| Formula | Symmetry | System | Theory | Remark | Result |
|---|---|---|---|---|---|
| melt-quenched amorphous InGaZnO4 (quench rate 270 K/ps) | - | In atom (bonded to 6 O; 3.61 Å from the defect) at interstitial H (charge -1; as H on metal; nearest metals In at 1.8 Å, In at 1.9 Å, In at 2.6 Å, Zn at 3.2 Å and In at 3.6 Å) | r2SCAN | not checked against measurements; a learned potential made the glass; usually not the lowest form at this charge; without the cell's charged background, about 0.2 eV higher per unit of positive charge; with the core hole its sign may differ | initial-state In 1s core-level shift (CLS) from the mean In binding energy in the defect-free film -0.31 eV; initial-state In 1s core-level binding energy shift relative to the same atom in the defect-free structure -0.12 eV |
| amorphous gallium zinc oxide with an atomic Ga:Zn ratio of 2:1 | - | Ga atom (bonded to 4 O and 1 H; to 5 O without the defect; 1.94 Å from the defect) at an O vacancy holding one H (charge -1; as H on metal; the missing O was bonded to 3 Ga; nearest metals Ga at 1.9 Å, Ga at 1.9 Å, Ga at 2.3 Å, Zn at 3.2 Å and Ga at 3.3 Å) | HSE06 on r²SCAN geometries | such values missed their lab check; a learned potential made the glass; metals trap two of the electrons, and in HSE06 such forms are almost never as stable as charge +1 | ⁷¹Ga quadrupole coupling C_Q (eQV_zz/h) 28.1 MHz |
| contact between the (111) face of face-centered cubic iridium and the (001) face of ZrSi2 in the C49 structure | - | bottom-to-top order, 17:4 surface-cell match, maximum strain 1.6%, 11° twist between close-packed rows of successive crystals | PBEsol | the same calculation in r2SCAN missed its lab check; an idealized interface | work of adhesion between lower iridium and upper ZrSi2 3.90 J/m2 |
| Si(100)-(2×1)-H with singly H-terminated dimer atoms | - | reaction Si-H* + ZrCl4 → Si-ZrCl3* + HCl (ligand exchange on a hydrogen-ended surface), 1.18 nm² slab cell | rev-vdW-DF2//r²SCAN+rVV10 | not checked against measurements | activation energy with respect to the adsorbed reactant 1.59 eV; transition state energy with respect to the isolated reactants 1.16 eV; reverse reaction barrier relative to the adsorbed product state 0.19 eV; maximum uphill energy along the full pathway through desorption, from any state to any later one 1.76 eV |
| gaseous InCl2(NiPr2) | - | name: dichloro(diisopropylamido)indium | ωB97M-V//ωB97X-D3(BJ) | not checked against measurements | IE_v 8.21 eV; IE_ad 7.59 eV; EA_vert 0.18 eV; adiabatic electron affinity 1.74 eV; negative-ion vertical detachment energy 2.71 eV |
| adsorbate-free Pt(111) | - | one impact of a neutral 6.8 eV Xe atom, snapshot at maximum force on the projectile, 45° off normal, 0 K slab, initial line of flight 0.94 and 1.90 Å from two outermost-layer Pt atoms | r²SCAN molecular dynamics | one trajectory, not a mean | instantaneous force on the projectile 6.4 eV/Å; separation between the projectile and its nearest Pt neighbour 2.31 Å; projectile depth d below the host's uppermost atom (d < 0 above it) -2.06 Å; projectile kinetic energy Ek 4.84 eV |
| the aqueous oxidation of the Si-H bond of Si-H at a corner of a ten-atom cage cut from silicon and capped with H, as on a (111) face (a cluster model of silicon) by H2O2 | - | 3 further explicit waters, etchant at 1 mol/L, multistep oxidation | LC-ωPBE-D3(BJ)/SMD//B3LYP-D4 | this method missed its lab check | Gibbs free energy barrier at 25 °C (largest rise from the reactants or any preceding minimum) 167.7 kJ mol⁻¹; log10 of the per-bond transition state theory rate in s⁻¹ at 25 °C in 1 M etchant -16.6 |
| 2H-MoTe2 (space group P63/mmc) with Ta replacing 3.12% of the Mo atoms (4.1×10²⁰ cm⁻³) | - | layered bulk, neutral dopants in a periodic supercell, undoped r2SCAN+rVV10 lattice parameters, without SOC | TASK on r²SCAN+rVV10 geometries | not checked against measurements; the mass is rough, as the band is strongly mixed | band velocity at EF normalised to the undoped value after correction for band folding by the dopant array 1.01 |
| gaseous Nb(O)Me3 | - | name: trimethyloxoniobium | ωB97M-V//ωB97X-D3(BJ) | not checked against measurements | IE_v 10.22 eV; IE_ad 9.32 eV; EA_vert 0.09 eV; adiabatic electron affinity 0.73 eV; negative-ion vertical detachment energy 1.22 eV |
| the gas-phase dissociative ionization e⁻ + TiCl2(OMe)2 → TiCl2(OMe) + OCH3⁺ (rearranged) + 2 e⁻ | - | - | PBE0-D3(BJ)//ωB97X-D3(BJ) | not checked against measurements | thermochemical reaction threshold ΔE(0 K) 11.19 eV |
| a-Si3N4 slab terminated by NH2 (4.3 nm⁻²) and NH (4.3 nm⁻²) | - | HfCl4 adsorbed on a full inhibitor layer of 1,2-ethanedithiol (bound by ethanedithiol + NH2* → C2H5S2* + NH3; 3.4 per nm²), less one molecule per cell,, lateral cell area: 1.16 nm² | transition-state theory on HSE06-D3(BJ)//r²SCAN+rVV10 | not checked against measurements; one patch of a glass that a learned potential made; the reference layer relaxed to a lower form; the slab has a lower form; with estimated vibrations | activation energy for molecular desorption from the Arrhenius equation at 250 °C 1.48 eV; decadic logarithm of the molecular desorption rate constant in s⁻¹ at 150 °C -0.2; decadic logarithm of the molecular desorption rate constant in s⁻¹ at 250 °C 3.2; decadic logarithm of the molecular desorption rate constant in s⁻¹ at 350 °C 5.4 |
| amorphous indium zinc oxide with an atomic In:Zn ratio of 1:1 | - | O atom (bonded to 3 In and 1 Zn; to 2 In and 2 Zn without the defect; 2.73 Å from the defect) at an O vacancy holding two H (charge 0; as two H on metals; the missing O was bonded to 2 In and 1 Zn; nearest metals Zn at 1.9 Å, In at 2.0 Å, In at 2.1 Å, In at 3.1 Å and In at 3.4 Å) | LAK on r²SCAN geometries | such values missed their lab check; a learned potential made the glass; includes a lasting rearrangement of the glass | NQCC C_Q for ¹⁷O 1.95 MHz |
| an O vacancy with added NH near the interface of amorphous Al2O3 on amorphous InGaZnO4 | - | 2.4 Å into the amorphous InGaZnO4 from interface 1 | HSE06 | one site in one model; shallow levels aren't counted | q(EF = E_VBM), a-InGaZnO4 2 e; stable defect charge for the Fermi level at the bottom of the conduction band of amorphous InGaZnO4 0.00 e |
| hcp Cd | P63/mmc | - | r²SCAN + Boltzmann transport with electron-phonon scattering | this method missed its lab check on Hall coefficients for a constant mean free path; the phonons aren't converged | 295 K ordinary Hall coeff. (low field, B along a, − for electrons, + for holes) 0.374 ×10⁻¹⁰ m³/C; ordinary Hall resistivity per unit field ρH/B at 295 K for weak B along c (negative for electron-like conduction) 1.42 ×10⁻¹⁰ m³/C; orientation-averaged normal Hall coefficient at 295 K (low field, negative for n-type conduction) 0.722 ×10⁻¹⁰ m³/C; Hall mobility μH limited by electron-phonon scattering (T = 295 K, from orientationally averaged quantities) 5.4 cm2/V·s |
| amorphous indium gallium oxide with an atomic In:Ga ratio of 1:2 | - | In atom (neighbours O at 2.10, 2.15, 2.15, 2.16 and 2.28 Å; nearest metal Ga at 3.01 Å; 2.02 Å from the defect) at an O vacancy (charge +1; the missing O was bonded to 2 In and 2 Ga; nearest metals Ga at 1.7 Å, In at 2.0 Å, In at 2.4 Å, Ga at 2.5 Å and Ga at 3.4 Å) | r2SCAN | not checked against measurements; a learned potential made the glass; this method's Ga and In couplings were 30 to 70% too small in two measured radicals; the isotropic part lacks core polarization; this form is never the stable one in HSE06 | A_iso(¹¹⁵In) 1107 MHz; weakest principal hyperfine coupling to the indium-115 nucleus 1053 MHz; intermediate-magnitude principal value of the ¹¹⁵In hyperfine tensor 1058 MHz; strongest principal hyperfine coupling to the indium-115 nucleus 1212 MHz |
| amorphous In-Ga-Zn oxide (In:Ga:Zn = 1:3:6) | - | O atom (bonded to 1 In, 1 Ga and 2 Zn; 3.83 Å from the defect) at an O vacancy (charge 0; the missing O was bonded to 1 In, 2 Ga and 1 Zn; nearest metals Ga at 1.7 Å, Ga at 1.7 Å, Zn at 1.8 Å, In at 2.7 Å and Ga at 3.2 Å) | HSE06 on r²SCAN geometries | such values missed their lab check; a learned potential made the glass | NQCC C_Q for ¹⁷O -3.24 MHz |
| gas-phase abstraction Ru(CH3)Cp(CO)2 + H → Ru(CH2)Cp(CO)2 + H2 | - | - | transition-state theory with Eckart tunneling on PBE0-D3(BJ)//ωB97X-D3(BJ) | not checked against measurements | log10 k at 100 °C (high-pressure limit, k in cm³ molecule⁻¹ s⁻¹) -12.5; log10 k at 200 °C (high-pressure limit, k in cm³ molecule⁻¹ s⁻¹) -12.1; log10 k at 300 °C (high-pressure limit, k in cm³ molecule⁻¹ s⁻¹) -11.8; log10 k at 400 °C (high-pressure limit, k in cm³ molecule⁻¹ s⁻¹) -11.6 |
| W(110) (clean surface) | - | HfI4 adsorbed on a full inhibitor layer of butylphosphonic acid (bound by BuPO3H2 → PC4H10O3* + ½ H2; 5.4 per nm²), lateral cell area: 1.48 nm² | transition-state theory on optB88-vdW//r²SCAN+rVV10 | not checked against measurements; with estimated vibrations | activation energy for molecular desorption from the Arrhenius equation at 250 °C 0.67 eV; decadic logarithm of the molecular desorption rate constant in s⁻¹ at 150 °C 9.8; decadic logarithm of the molecular desorption rate constant in s⁻¹ at 250 °C 11.3; decadic logarithm of the molecular desorption rate constant in s⁻¹ at 350 °C 12.3 |
| gas-phase dissociative ionization e⁻ + SiCl2(NEt2) → SiCl2⁺ + NEt2 + 2 e⁻ | - | - | B2GP-PLYP-D3(BJ)//ωB97X-D3(BJ) | not checked against measurements | thermochemical reaction threshold ΔE(0 K) 11.83 eV |
| amorphous indium zinc oxide with an atomic In:Zn ratio of 2:1 | - | O atom (of a hydroxyl; neighbours In at 2.19 Å (which has 5 O), In at 2.25 Å (6 O), In at 2.42 Å (6 O); H at 0.979 Å; 0.98 Å from the defect) at an O vacancy holding two H (charge +2; as one H on metal and a hydroxyl; the missing O was bonded to 4 In; nearest metals In at 2.1 Å, In at 2.2 Å, In at 2.7 Å, In at 3.1 Å and In at 3.5 Å) | HSE06 ΔSCF on r²SCAN geometries | a learned potential made the glass; without the cell's charged background, about 0.2 eV higher per unit of positive charge | O 1s core-level binding energy shift relative to the O average in the defect-free film 1.45 eV |
| 2H-MoS2 | P63/mmc | Bi dopant on a S site | HSE06 | not checked against measurements | highest stable charge state 0.00 e; lowest thermodynamically stable charge state -1 e |
| h-BN monolayer, free-standing, with a 21.8° tilt grain boundary of 5- and 7-membered rings with like-atom N-N bonds, and one Sn atom | - | - | rev-vdW-DF2 on r²SCAN+rVV10 geometries | the same calculation in r2SCAN+rVV10 missed its lab check | Eb at the lowest-energy site, relative to the free atom (positive = bound) 1.96 eV; saddle-point energy for passing through, measured from the free-atom limit 2.10 eV; relative energy of the deepest site (zero: adatom on pristine sheet) -1.44 eV; transition-state energy for passing through the sheet, relative to an adatom on the pristine sheet 2.62 eV |
| a-InGaZnO (In:Ga:Zn = 2:3:1) | - | O atom (bonded to 2 In, 1 Ga and 1 Zn; to 1 In, 1 Ga and 1 Zn without the defect; 3.42 Å from the defect) at an O vacancy holding one H (charge -1; as H on metal; the missing O was bonded to 1 In, 2 Ga and 1 Zn; nearest metals Zn at 1.5 Å, Ga at 1.8 Å, Ga at 2.1 Å, Zn at 2.6 Å and In at 3.6 Å) | r2SCAN | such values missed their lab check; a learned potential made the glass; metals trap two of the electrons, and in HSE06 such forms are almost never as stable as charge +1 | NQCC C_Q for ¹⁷O 3.48 MHz; asymmetry ηQ of the quadrupole coupling tensor 0.35 |
| initially bare bixbyite In2O3(111), after adsorbing 2.3 H per nm² | - | reaction H(g) → H(surface), 1.78 nm² cell | HSE06//r²SCAN+rVV10 | not checked against measurements; electrons probably enter the slab's conduction band, so it's sensitive to the cell and method; its electronic state is in doubt | ΔEr averaged over coverage from 0 to this value -2.81 eV |